Calculated properties

Crystal  Symmetry  Case  Functional  Remark  Result
CoNbTa(110) surface  Fmmm, No. 69  d$_{slab}$ = 6.4 Å  HSE12  -  calculated VBM–CBM gap 0.00 eV
MgCu2In  P63/mmc  neutral Mg-on-In antisite, 32-atom cell, from the pure elements  LDA  doubtful: it includes the strain energy of another functional's geometry  E$_{form}$ 0.20 eV